[DFT-r2SCAN] orthorhombic zirconium disilicide (Fddd): average Bader volume of Zr = 13.8 Å³, average Bader volume of Si = 18.0 Å³
[DFT-r2SCAN] BiCuO3 (Pnma): G = 34.3 GPa, E = 81.9 GPa, Poisson ratio (ν) = 0.19, density ρ = 7.38 g/cm^3, bulk modulus B = 42.9 GPa, universal anisotropy index (5G_V/GR + KV/KR − 6) = 1.9
[DFT-r2SCAN] rhombohedral B2 C1 La1 (R-3m): reflection dip wavelength λ_dip = 420 nm, R at the reflectance dip = 34 %
[DFT-r2SCAN] tetragonal Ga1 Mo1 Rh2 (P4/mmm): bulk elastic modulus = 252 GPa